Compound	Symmetry	System	Functional	Remark	Total magnetic moment per atom [μB per atom]
Cr2AgS4	C2/m	(001) surface, 5.3 Å film	LDA	doubtful	0.00
Co16MoFe	C2/m	-	BEEF-vdW	doubtful	1.38
Cu3GeO4	Pmn21	(110) face, 8.3 Å thin film	LDA	-	0.00
Pt3Fe	P63/mmc	(10-11) face, 9.7 Å thin film	TASK	-	1.18
melilite-type Pr2Be2GeO7	-	-	MS0	not the ground state	0.33
Ni6Fe	R-3	(10-11) face, 8.2 Å thin film	HLE17	-	0.92
SbVS4	C2/m	sheet, 1 layer thick	r²SCAN+rVV10	-	0.30
PtCo2	I41/amd	(001) face, 11.0 Å thin film	r²SCAN	-	1.44
Cu2Ni3Co	P3m1	(11-20) face, 3.7 Å thin film	r²SCAN	-	0.74
Pt5Mn	Cmmm	(100) face, 7.7 Å thin film	PBEsol	-	0.72
FeMnTa2	Fm-3m	-	r²SCAN+rVV10	-	0.26
Rh6Fe2B	Fm-3m	(111) face, 17.9 Å thin film	PBEsol	-	0.90
FeMn4Ta5	P4/mmm	-	HISS	-	0.10
Co3Ru2	-	(100) film, approx. thickness: 11 Å, orientation: {211} (parent cubic basis), substitution: Fe for outermost Ru	PBEsol	doubtful	0.80
Fe2YBSi	I4mm	(100) face, 3.7 Å thin film	HISS	-	1.18
Co5Ir2	C2/m	(001) face, 16.8 Å thin film	PBEsol	doubtful: two programs disagree under PBEsol	0.87
Mn3Sb	-	(111) film, about 9 Å thick, with nickel in place of the outermost manganese	HSE06	-	1.69
CoGe	Pnma	(100) face, 10.7 Å thin film	PBEsol	-	0.28
CoNiGe	-	(10-10) film, about 11 Å thick (on the ordered crystal's own axes), with Ir for the outermost Co	PBEsol	-	0.04
HfCuMgO4	Imma	-	SOGGA	-	0.14
Bi2Mn2Ba	I4/mmm	-	r²SCAN	not the ground state; doubtful: it relaxed to a cell whose proportions differ from the given one's by over 8%	1.88
Au2U	P6/mmm	(10-10) face, 4.1 Å thin film	r²SCAN	not the ground state	1.31
Rh3Mn2Sb	P-3m1	(10-10) face, 15.0 Å thin film	r²SCAN	-	1.54
Al3NiCoRh	P3m1	(11-20) face, 8.2 Å thin film	PBEsol	-	0.00
TiTl2LiCl6	-	(10-10) film, ~12 Å thick, indexed on the ordered crystal's axes, outermost Cl replaced by Br	r²SCAN	-	0.10
EuHg	Pm-3m	-	PBEsol+SOC	-	3.46
Cu2NiPd	R-3m	(11-20) face, 3.9 Å thin film	r²SCAN	-	0.18
SnVHf2Se8	P2/m	sheet, 2-layer	HSE06+D3(BJ)	not the ground state	0.08
CuZnNa2F6	Amm2	-	PBEsol	-	0.10
Cr2Rh5	-	(001) film, about 10 Å thick ({11-23} on the underlying hexagonal axes), with Ni for the outermost Rh	PBEsol	-	0.20
VMn2Co	Fm-3m	-	LDA	doubtful	1.15
Co2P2O7	C2/m	(110) surface, 15.0 Å film	r²SCAN+rVV10	-	0.55